Computed values

formula	system	theory	remark	thermochemical threshold energy at 0 K [eV]
the gas-phase ion-pair formation e⁻ + SnF(OH)2 → Sn(OH)2⁺ + F⁻ + e⁻	-	CCSD(T)//ωB97X-D3(BJ)	not checked against measurements	9.08
the gas-phase dissociative electron attachment e⁻ + Nb(vinyl)Cl4 → Nb(vinyl)Cl3⁻ + Cl	-	PBE0-D3(BJ)//ωB97X-D3(BJ)	not checked against measurements	0.89
electron-induced loss of a singly charged chlorine cation from gas-phase SiCl(OSiH3) leaving neutral Si(OSiH3) and 2 free electrons	-	CCSD(T)//ωB97X-D3(BJ)	not checked against measurements	17.53
gas-phase DI channel e⁻ + C3F6 → 2e⁻ + CF2CFCF2⁺ + F	parent molecule: hexafluoropropene	PBE0-D3(BJ)//ωB97X-D3(BJ)	-	12.63